Relaxed structures from a DFT study of the gas-phase ligand exchange W((CH3)3CN)2(N(CH3)2)2 + AlH3 → WH((CH3)3CN)2(N(CH3)2) + AlH2(N(CH3)2)

They can include metastable forms and fragments. Learned potentials proposed many of the starting structures.

A free molecule (12 C, 30 H, 4 N and 1 W atoms, singlet), relaxed in ωB97X-D3(BJ):
47
pbc="F F F"
W -0.531 -0.601 -0.105
C 0.786 2.692 -1.426
H 0.939 3.757 -1.667
H 1.012 2.092 -2.321
H 1.495 2.407 -0.634
C -0.655 2.434 -0.964
C -0.952 3.222 0.32
H -1.977 3.017 0.666
H -0.256 2.922 1.119
H -0.849 4.306 0.151
C -1.644 2.83 -2.071
H -2.677 2.623 -1.753
H -1.559 3.903 -2.31
H -1.443 2.252 -2.987
N -0.823 1.029 -0.687
C 2.254 0.678 2.108
H 1.965 1.534 1.481
H 1.506 0.573 2.909
H 3.233 0.893 2.567
C 2.311 -0.603 1.264
C 3.316 -0.442 0.115
H 4.332 -0.26 0.503
H 3.336 -1.352 -0.505
H 3.027 0.404 -0.527
C 2.699 -1.799 2.146
H 2.717 -2.725 1.549
H 3.696 -1.653 2.593
H 1.969 -1.928 2.96
N 1.006 -0.857 0.703
C -1.322 -1.509 -2.879
H -1.846 -0.548 -2.79
H -0.646 -1.453 -3.755
H -2.073 -2.295 -3.086
N -0.578 -1.798 -1.666
C 0.165 -3.042 -1.751
H -0.512 -3.905 -1.899
H 0.874 -3.023 -2.602
H 0.74 -3.21 -0.83
C -1.774 -1.927 2.313
H -0.76 -2.348 2.313
H -1.932 -1.406 3.278
H -2.497 -2.764 2.262
N -1.947 -1.015 1.196
C -3.262 -0.402 1.177
H -3.346 0.303 0.339
H -3.455 0.154 2.116
H -4.059 -1.163 1.07

A free molecule (10 C, 25 H, 3 N and 1 W atoms, singlet), relaxed in ωB97X-D3(BJ):
39
pbc="F F F"
W -1.154 0.469 -0.416
C -1.772 -3.217 1.296
H -2.411 -3.409 0.42
H -1.429 -4.183 1.7
H -2.382 -2.713 2.062
C -0.578 -2.336 0.9
C 0.288 -2.031 2.13
H 0.689 -2.961 2.566
H 1.132 -1.381 1.852
H -0.307 -1.513 2.899
C 0.258 -3.03 -0.184
H 1.11 -2.396 -0.472
H 0.645 -3.997 0.176
H -0.355 -3.208 -1.081
N -1.088 -1.087 0.385
C 1.882 0.089 -2.791
H 1.628 -0.94 -2.494
H 1.212 0.383 -3.614
H 2.921 0.104 -3.16
C 1.713 1.043 -1.601
C 2.611 0.607 -0.435
H 3.674 0.647 -0.724
H 2.369 -0.422 -0.131
H 2.459 1.267 0.433
C 2.048 2.482 -2.019
H 1.912 3.169 -1.169
H 3.091 2.558 -2.366
H 1.383 2.806 -2.835
N 0.336 1.001 -1.168
C -2.749 1.558 1.892
H -3.703 2.113 1.848
H -2.224 1.854 2.819
H -2.975 0.484 1.946
N -1.935 1.848 0.719
C -1.592 3.26 0.616
H -2.506 3.874 0.527
H -0.965 3.439 -0.267
H -1.041 3.598 1.514
H -2.196 0.173 -1.771

The products' complex (1 Al, 12 C, 33 H, 4 N and 1 W atoms, singlet), relaxed in ωB97X-D3(BJ):
51
pbc="F F F"
W -0.314 0.559 -0.139
C -1.605 -1.698 2.714
H -1.483 -2.455 1.924
H -2.516 -1.12 2.495
H -1.736 -2.214 3.679
C -0.386 -0.766 2.753
C -0.558 0.287 3.858
H 0.305 0.971 3.872
H -1.466 0.882 3.676
H -0.642 -0.188 4.849
C 0.897 -1.577 2.985
H 1.776 -0.915 3.01
H 0.847 -2.118 3.944
H 1.04 -2.309 2.176
N -0.28 -0.102 1.48
C 0.297 -2.964 -0.999
H 0.203 -4.008 -1.338
H 0.014 -2.91 0.062
H 1.351 -2.662 -1.091
C -0.602 -2.039 -1.83
C -2.074 -2.443 -1.673
H -2.721 -1.755 -2.237
H -2.368 -2.398 -0.613
H -2.237 -3.468 -2.045
C -0.188 -2.071 -3.308
H 0.857 -1.743 -3.422
H -0.283 -3.089 -3.719
H -0.824 -1.393 -3.898
N -0.458 -0.681 -1.355
C 2.2 1.88 1
H 2.262 1.125 1.8
H 1.491 2.655 1.323
H 3.185 2.361 0.875
N 1.76 1.262 -0.262
C 2.678 0.169 -0.619
H 2.404 -0.242 -1.598
H 2.634 -0.639 0.131
H 3.717 0.54 -0.669
C -1.359 2.491 -2.331
H -1.354 3.451 -2.88
H -1.05 1.692 -3.017
H -2.389 2.283 -1.997
N -0.443 2.547 -1.181
C -0.862 3.626 -0.276
H -0.825 4.606 -0.783
H -0.199 3.685 0.599
H -1.89 3.452 0.085
Al 1.418 2.566 -1.644
H -1.978 1.023 -0.008
H 1.642 1.888 -3.071
H 2.109 3.965 -1.286

The reactants' complex (1 Al, 12 C, 33 H, 4 N and 1 W atoms, singlet), relaxed in ωB97X-D3(BJ):
51
pbc="F F F"
W -0.63 -0.54 -0.261
C 0.979 2.451 -1.491
H 1.516 3.413 -1.47
H 0.752 2.197 -2.538
H 1.64 1.672 -1.084
C -0.319 2.525 -0.676
C -0.028 2.849 0.792
H -0.968 2.905 1.363
H 0.597 2.066 1.24
H 0.497 3.813 0.885
C -1.235 3.609 -1.261
H -2.19 3.645 -0.716
H -0.761 4.601 -1.197
H -1.448 3.409 -2.325
N -1.01 1.229 -0.774
C 1.562 -0.165 2.978
H 1.16 0.858 3.006
H 0.786 -0.851 3.347
H 2.428 -0.218 3.657
C 1.982 -0.546 1.55
C 3.073 0.409 1.043
H 3.97 0.328 1.676
H 3.358 0.164 0.009
H 2.728 1.453 1.067
C 2.503 -1.992 1.521
H 2.79 -2.285 0.501
H 3.385 -2.092 2.174
H 1.731 -2.692 1.874
N 0.818 -0.466 0.696
C -0.796 -2.474 -2.627
H -1.829 -2.546 -2.269
H -0.811 -2.017 -3.634
H -0.396 -3.501 -2.723
N 0.034 -1.707 -1.706
C 1.434 -1.798 -2.09
H 1.797 -2.843 -2.034
H 1.576 -1.451 -3.13
H 2.059 -1.174 -1.442
C -1.508 -2.249 2.042
H -0.466 -2.564 1.912
H -1.613 -1.777 3.037
H -2.139 -3.157 2.032
N -1.915 -1.342 0.98
C -3.327 -1.002 1.088
H -3.624 -0.265 0.333
H -3.541 -0.574 2.085
H -3.956 -1.902 0.962
Al -2.433 0.877 -1.966
H -3.856 1.422 -1.479
H -2.303 -0.703 -1.442
H -2.054 0.999 -3.515

The products' complex (1 Al, 12 C, 33 H, 4 N and 1 W atoms, singlet), relaxed in ωB97X-D3(BJ):
51
pbc="F F F"
W -0.039 -0.643 0.138
C -2.378 2.506 -0.463
H -1.406 3.004 -0.323
H -3.179 3.243 -0.293
H -2.442 2.164 -1.508
C -2.518 1.32 0.503
C -3.856 0.602 0.275
H -3.922 0.235 -0.761
H -4.706 1.279 0.46
H -3.942 -0.262 0.952
C -2.414 1.802 1.957
H -2.464 0.945 2.644
H -1.455 2.317 2.121
H -3.233 2.499 2.198
N -1.439 0.401 0.251
C 2.026 1.174 2.786
H 0.967 1.307 3.058
H 2.62 1.969 3.266
H 2.359 0.2 3.176
C 2.189 1.221 1.261
C 3.657 1.009 0.868
H 4.292 1.809 1.282
H 4.019 0.042 1.248
H 3.767 1.007 -0.227
C 1.672 2.557 0.711
H 1.763 2.584 -0.386
H 2.244 3.4 1.129
H 0.611 2.685 0.97
N 1.415 0.138 0.696
C 0.851 0.455 -2.571
H 0.313 1.382 -2.309
H 0.93 0.398 -3.671
H 1.862 0.503 -2.148
N 0.145 -0.724 -2.046
C -1.17 -0.84 -2.699
H -1.051 -1.034 -3.779
H -1.755 0.082 -2.556
H -1.745 -1.673 -2.274
C -0.7 -3.662 -0.284
H -1.124 -3.705 0.734
H -1.482 -3.295 -0.964
H -0.44 -4.686 -0.603
N 0.478 -2.784 -0.315
C 1.495 -3.298 0.616
H 1.797 -4.324 0.335
H 2.382 -2.652 0.595
H 1.103 -3.317 1.647
Al 1.133 -2.383 -2.072
H 2.695 -2.063 -2.023
H -0.462 -1.516 1.573
H 0.536 -3.379 -3.174

An intermediate (1 Al, 12 C, 33 H, 4 N and 1 W atoms, singlet), relaxed in ωB97X-D3(BJ):
51
pbc="F F F"
W -0.596 -0.617 0.008
C -0.037 2.908 -1.65
H -0.062 4.002 -1.773
H -0.297 2.446 -2.615
H 0.987 2.607 -1.382
C -1.029 2.46 -0.568
C -0.683 3.094 0.786
H -1.38 2.738 1.561
H 0.338 2.819 1.092
H -0.749 4.192 0.729
C -2.464 2.824 -0.978
H -3.175 2.502 -0.202
H -2.565 3.913 -1.118
H -2.728 2.319 -1.919
N -0.96 1.027 -0.427
C 2.845 0.83 0.342
H 2.816 0.699 -0.75
H 2.185 1.67 0.601
H 3.875 1.091 0.634
C 2.379 -0.448 1.052
C 3.307 -1.62 0.698
H 4.337 -1.423 1.037
H 2.952 -2.546 1.176
H 3.329 -1.781 -0.391
C 2.368 -0.226 2.572
H 2.051 -1.14 3.096
H 3.372 0.05 2.931
H 1.666 0.581 2.833
N 1.035 -0.769 0.641
C 0.848 -0.918 -2.701
H 0.561 0.128 -2.872
H 1.827 -0.935 -2.196
H 0.949 -1.422 -3.679
N -0.17 -1.582 -1.883
C 0.195 -2.983 -1.617
H 0.252 -3.559 -2.555
H 1.163 -3.04 -1.092
H -0.572 -3.457 -0.984
C -3.034 -0.695 1.761
H -3.432 -0.277 0.827
H -3.678 -1.544 2.058
H -3.116 0.083 2.545
N -1.655 -1.121 1.595
C -1.118 -1.684 2.822
H -0.108 -2.076 2.656
H -1.758 -2.512 3.18
H -1.071 -0.927 3.629
Al -2.014 -1.431 -2.433
H -2.545 -2.832 -2.988
H -2.258 -0.101 -3.275
H -2.383 -1.319 -0.816
